[r²SCAN] amorphous InGaZnO4, Ga atom (with a share of the trapped electrons; neighbours O at 1.87, 1.93, 1.97 and 2.28 Å; nearest metal Ga at 2.51 Å; 1.59 Å from the defect) at an O vacancy (charge 0; the missing O was bonded to 1 In and 2 Ga; nearest metals Ga at 1.6 Å, Ga at 1.8 Å, In at 2.3 Å, Zn at 2.9 Å and Zn at 3.0 Å) (remark: a learned potential made the glass): change in s-orbital occupation in the atomic sphere relative to the same atom in the defect-free structure = 0.07